First-principles data

Crystal, Space group, Method, Calculated smallest direct gap [eV]
ordered Mg0.5Cd0.5In2Se4, "F-43m, #216", PBEsol+D3(BJ), 0.431